With DFT (r2SCAN), we obtain for the fcc Ir Σ5(310)[001] symmetric tilt grain boundary with substitutional Th (one Th atom per 0.23 nm² of boundary, pulled along its normal at 0 K with the lateral lattice held, 44-site bicrystal 3.9 Å across at its narrowest with boundaries 14 Å apart, strain counted from the clean bicrystal's length) (remark: a rearranged structure's, as its atoms slid first) a distance between the Ir-Ir neighbours that the load stretches most (at the highest stress) of 3.80 Å, a radius of the largest void, to the nearest nucleus (at the highest stress) of 2.4 Å and a largest lateral slip between neighbouring atoms (at the highest stress) of 0.6 Å.